Computed values

interstitial O defect near the interface between SiO2 and Si(001) under a 1.5% tensile biaxial strain, 5.1 Å into the amorphous SiO2 from interface 2, bonded to 1 O + 1 Si at charge 0, bonded to 2 Si at charge -2, Fermi level at the VBM of Si, against O2 molecules; HISS (remark: one site in one model; the defect moves or rebonds away from this site; its depth differs with its charge; not checked against measurements); formation energy (charge -1) 1.60 eV
BHN(C(CH3)(NCH3))(CH3) adsorbed on Ru(10-11); optB88-vdW//rev-vdW-DF2 (remark: the same calculation in rev-vdW-DF2 missed its lab check; some starts fell apart, so it may be short-lived); formation energy (against BH3(g), NH3(g), CH4(g) and H2(g)) -0.15 eV
MoHCp2Cl adsorbed on Mo(110); optB88-vdW//rev-vdW-DF2 (remark: the same calculation in rev-vdW-DF2 missed its lab check; an adsorbate's ring lies on the surface, and has nearly left its metal; some starts fell apart, so it may be short-lived); formation energy (against Mo(s), CH4(g), HCl(g) and H2(g)) 5.93 eV
SiH2Cl adsorbate on RhSi(011) in the MnP structure type (axis setting b < a < c), Si-terminated and precovered with 20.2 Rh atoms per nm², supercell area of 1.58 nm²; optB88-vdW//rev-vdW-DF2 (remark: the same calculation in rev-vdW-DF2 missed its lab check on clean surfaces; a bond is so stretched that an adsorbate may be little more than its pieces; an adsorbed state may be short-lived); formation energy (against SiH4(g), HCl(g) and H2(g)) -3.41 eV
V_Ga near the SiO2/(1-100)-oriented GaN interface, 6.2 Å into the GaN from interface 2, at a site bonded to 4 N, Fermi level at the VBM of GaN, against α-Ga; HISS (remark: one site in one model; the defect moves or rebonds away from this site; a hybrid's energy for a metal is a doubtful reference; not checked against measurements); formation energy (charge +3) 5.04 eV; formation energy (charge +2) 6.09 eV
Cl-doped amorphous In-Zn-O (one Cl_O, In:Zn = 2:1), taking the place of an O originally bonded to Zn 1.87 Å, In 2.04 Å, Zn 2.05 Å, μe at the conduction band minimum, reservoirs ½Cl2 and ½O2; hybrid DFT (HSE06) (remark: a learned potential made the glass; not checked against measurements; one site in one model; includes a lasting rearrangement of the glass); formation energy (charge +1) 0.11 eV
PF adsorbed on Al-terminated Ni2Al3(10-11); rev-vdW-DF2 (remark: this method missed its lab check); formation energy (against HF(g), PH3(g) and H2(g)) -1.84 eV
single F-for-O substitution in an amorphous oxide with cation composition In:Ga:Zn = 2:2:1, former O site (4 × In, originally 2.10, 2.11, 2.16, 2.65 Å), EF at CB edge, vs. 1/2 F2 and 1/2 O2; HSE06 (relaxed in HSE06) (remark: a learned potential made the glass; not checked against measurements; one site in one model); formation energy (charge +1) -0.89 eV
Fe_In near the a-HfO2/a-In3GaZn2O8 interface, 0.7 Å into the amorphous In3GaZn2O8 from interface 2, at a site bonded to 6 O, Fermi level at the VBM of amorphous In3GaZn2O8, against bcc Fe and tetragonal In; DFT (r2SCAN) (remark: one site in one model; not checked against measurements); formation energy (charge 0) 0.99 eV; formation energy (charge -1) 3.13 eV
P on In's site near the interface of Al2O3 on In-terminated InP(001), 0.9 Å into the InP from interface 1, the upper cation-terminated (001) face of InP against Al2O3, at a site bonded to 2 O + 2 P, Fermi level at the VBM of InP, against black P and tetragonal In; HISS (remark: one site in one model; a hybrid's energy for a metal is a doubtful reference; not checked against measurements); formation energy (charge +2) -1.74 eV
interstitial H in the near-interface region of a pseudomorphic In0.5Ga0.5P/GaAs(001) heterostructure, 7.1 Å into the GaAs from interface 1, bonded to 1 As + 1 Ga at charge +1, bonded to 1 Ga at charge -1, Fermi level at the VBM of GaAs, against H2 molecules; hybrid DFT (HSE06) (remark: one site in one model; not checked against measurements); formation energy (charge +1) 0.81 eV; formation energy (charge 0) 2.05 eV; formation energy (charge -1) 2.42 eV
CH2 adsorbed on Ir(111) precovered with 2.5 Me-amd per nm², 1.61 nm² cell, Me-amd: N,N'-dimethylacetamidinate; rev-vdW-DF2 (remark: this method missed its lab check on clean surfaces); formation energy (against CH4(g) and H2(g)) 0.78 eV